Calculated properties

1. AlAgCu2 in P-3m1: WC (remark: doubtful) mean density of states in a window of roughly ±0.2 eV centred on EF 0.278 states/eV per atom
2. HfSnSSe3, two-dimensional structure: DFT (PBE) mean density of states in a window of roughly ±0.2 eV centred on EF 0.182 states/eV per atom
3. TaWC2 in P4/mmm: DFT-LDA mean density of states in a window of roughly ±0.2 eV centred on EF 0.411 states/eV per atom, average band velocity magnitude at EF 8.085 10⁵ m/s
4. Te in Pmc2_1: DFT (PBE) mean density of states in a window of roughly ±0.2 eV centred on EF 0.549 states/eV per atom, average band velocity magnitude at EF 11.12 10⁵ m/s
5. ThIrGa in P-62m: DFT-LDA mean density of states in a window of roughly ±0.2 eV centred on EF 0.624 states/eV per atom
6. TaNbS5 in Amm2: DFT (PBEsol) mean density of states in a window of roughly ±0.2 eV centred on EF 0.556 states/eV per atom
7. Ti3VSi4 in Pmmm, -1.2% uniaxial strain along [100]: PW91 mean density of states in a window of roughly ±0.2 eV centred on EF 0.608 states/eV per atom
8. CdSnSe2 in P4/nmm: rSCAN mean density of states in a window of roughly ±0.2 eV centred on EF 0.228 states/eV per atom